Computed values

1. p(2×2) asymmetric-dimer reconstruction of clean Si(100), surface Si atom (bonded to 3 Si, and to N of the adsorbate; 0.4 Å below the adsorbate-free surface's top heavy atom) beside intact adsorbed aniline, surface coverage 0.85 nm⁻²: HSE06 ΔSCF on r²SCAN+rVV10 geometries Si 2p3/2 binding energy (referenced to the vacuum level of the adsorbate-free surface, calibrated to one measured line) 105.22 eV, XPS chemical shift of Si 2p3/2 from the substrate component 0.93 eV